Calculated properties

1. tetragonal Ni5Ga2Sb (space group I4/mmm, No. 139), (100)-oriented surface, 7.5 Å slab: r2SCAN+rVV10 surface energy σ 1.84 J m⁻²